First-principles data

We ran SCAN+rVV10 on PbCd2ZnSe4 (space group Cm) (remark: doubtful: it includes the strain energy of another functional's geometry) and found that its ΔHf is -0.56 eV/atom. When As3Se2S2 (space group C2/m) is calculated with DFT (r2SCAN), the ΔHf is 0.06 eV/atom.